We ran r2SCAN on a (010) slab of Mg$_4$CuIn intermetallic (C2/c) and found that its surface energy is 0.61 J/m².
We ran r2SCAN on a (110) slab of MnNi$_3$Ga intermetallic (C2/c) and found that its surface energy is 2.00 J/m².
We ran r2SCAN on the (111) surface of Ti3Mo3B4 (Amm2) and found that its surface energy is 3.35 J/m².
We ran r2SCAN on the (111) surface of Sr3As4 (Fdd2) and found that its surface energy is 0.55 J/m².
When a (1$\bar{2}$0)-oriented Na$_6$GaNb$_3$Si$_6$O$_{24}$ surface (P1) is calculated with r2SCAN, the surface energy is 1.11 J/m².
We ran r2SCAN on a (1$\bar{1}$0)-oriented K$_5$Li$_3$Ti$_8$O$_8$(AsO$_4$)$_8$ surface (P1) (remark: may be polar) and found that its surface energy is 1.00 J/m².
When the (103) face of yttrium manganese germanide YMn₂Ge₂ (I4/mmm, no. 139) is calculated with r2SCAN, the surface energy is 1.01 J/m².
We ran r2SCAN on a (110)-oriented orthorhombic AgInS$_2$ surface and found that its surface energy is 0.43 J/m².
We ran r2SCAN on a (105)-oriented tetragonal SrBi$_2$Ta$_2$O$_9$ surface (remark: perhaps lowered by a distortion) and found that its surface energy is 1.23 J/m².
We ran r2SCAN on a (10$\bar{1}$1) slab of strontium calcium silicide Sr$_3$CaSi$_8$ (R32) and found that its surface energy is 0.92 J/m².
When a (0001)-oriented Zr$_2$GeTe surface (R3m) is calculated with r2SCAN, the surface energy is 1.12 J/m².
We ran r2SCAN on a (130) slab of AgSn$_4$ intermetallic (Ccce) and found that its surface energy is 0.44 J/m².
When the (221) surface of L12 ScGa3 (Pm-3m) is calculated with r2SCAN, the surface energy is 1.04 J/m².
We ran r2SCAN+rVV10 on a (0001)-oriented Sn$_3$Te$_2$Se surface (P$\bar{3}$m1) and found that its surface energy is 0.37 J/m².
When a (110) slab of MnFe$_6$Sn intermetallic (Cmmm) is calculated with r2SCAN, the surface energy is 1.66 J/m².
We ran r2SCAN on the (10-12) surface of HfTiAl (P63/mmc) and found that its surface energy is 2.03 J/m².